First-principles data

According to r²SCAN, polar orthorhombic (Pca21) ZrO2 with C on 3.12% of the cation sites (no applied stress, random alloy modelled by one Zr31CO64 SQS, single-domain, axis convention: 1 the longest axis, 3 parallel to P on the fluorite-referenced branch) (remark: not checked against measurements) has a second-order elastic constant C44 of 78 GPa, a second-order elastic constant C55 of 76 GPa and a second-order elastic constant C66 of 109 GPa.

At the HSE06 level, polar orthorhombic (Pca21) ZrO2 with N on 3.12% of the anion sites and F on 3.12% of the anion sites (mechanically free, Zr32O60N2F2 cell, monodomain, long axis as 1, polarization as 3, sign of P taken from the fluorite reference) (remark: not checked against measurements) shows a second-order elastic constant C44 of 87 GPa, a second-order elastic constant C55 of 82 GPa and a second-order elastic constant C66 of 117 GPa.

At the r²SCAN+rVV10 level, lanthanum-doped ZrO2 in the polar Pca2_1 phase, La on 6.25% of cation sites with compensating V_O on 1.56% of O sites (single-domain (111) epitaxial film at -1% in-plane biaxial strain, single Zr30La2O63 SQS, 1 ∥ long axis, 3 ∥ polarization defined relative to the fluorite phase) (remark: not checked against measurements) shows a second-order elastic constant C44 of 84 GPa, a second-order elastic constant C55 of 80 GPa and a second-order elastic constant C66 of 111 GPa.

According to PBEsol, o-ZrO2 (Pca2₁, polar) ((111) film with ε_xx = ε_yy = +3% in the film plane, monodomain, index 1 for the long axis, index 3 for the polarization direction relative to fluorite) (remark: not checked against measurements) has a second-order elastic constant C44 of 69 GPa, a second-order elastic constant C55 of 40 GPa and a second-order elastic constant C66 of 83 GPa.